DFT results

Calculations on rock-salt titanium nitride in Fm-3m with revPBE yield an elastic constant C33 of 554 GPa, an elastic constant C44 of 161 GPa and an elastic constant C66 of 161 GPa. Measurements on TiN (Fm-3m) find a C44 of 163 GPa (cubic).
Calculations on alpha-beryllium hydride with HSE06 yield an elastic constant C33 of 93.4 GPa, an elastic constant C44 of 32.7 GPa and an elastic constant C66 of 24.3 GPa.
With r²SCAN0, we obtain for zinc-blende copper(I) bromide an elastic constant C33 of 53.5 GPa, an elastic constant C44 of 16.5 GPa and an elastic constant C66 of 16.5 GPa. In the lab, it shows a C44 of 14.7 GPa.
With PBEsol, we obtain for rock-salt cesium fluoride an elastic constant C33 of 48.5 GPa, an elastic constant C44 of 7.7 GPa and an elastic constant C66 of 7.7 GPa. In experiments on CsF (Fm-3m), the C44 is 7.03 GPa (NaCl structure, single crystal, 298 K, adiabatic, ultrasonic).